compound	space group	case	functional	mean electron effective mass [electron masses]
HfGeO4	I41/a	-	optB88-vdW	0.75
Ga6NP5	C222, orthorhombic	(001) in-plane biaxial strain of +2.4%	DFT-LDA	0.07
As4Mg4RbSc	P2/m, monoclinic	(001) in-plane biaxial strain of +1%	DFT (PBEsol)	0.40
InN6Sc5	Cmmm, orthorhombic	(100) in-plane biaxial strain of +2%	AM05	0.26
As2Br3Ca6Cl3	Pmmm, orthorhombic	(001) in-plane biaxial strain of -4.5%	DFT (PBEsol)	0.33
Ca2HfO6Sn	Amm2, orthorhombic	-	WC	0.37
AlAs5In4	R3m, rhombohedral	cell parameters taken from In4AlP5	DFT (PBEsol)	0.04
Li3Nb2O9Ta	Cmmm, orthorhombic	-	DFT-LDA	0.39